formula	symmetry	experiment	functional	calculated band-gap energy [eV]
InGaTe3	Cc	-	HSE	1.42
AlCuSeS	I212121, No. 24	-	r2SCANh	2.57
CuAlS2	P-4m2	CuAlS2 (I-42d): band gap 3.58 eV (single crystal, A exciton series limit, low temperature, exciton reflectivity)	r²SCAN	1.97
cubic perovskite TiPbO3	-	-	r2SCAN+rVV10	1.90
BeFe3Ta2	R-3m, No. 166	-	r²SCAN	0.00
Pd2Rh3	R-3m, No. 166	-	r2SCAN+rVV10	0.00
MgNaPS4	I-4, No. 82	-	HSEsol	4.07
AlCdSbTe	R3m, No. 160	-	HSE	1.62